Computed values

According to r²SCAN+rVV10, R-3m Bi2Te3(0001) on Pnnm RuSb2(010) has an ideal work of separation (W_sep) of 0.301 J m⁻², a shortest nearest-neighbour distance across the interface of 3.10 Å and an interface dipole potential step ΔV of -0.230 eV.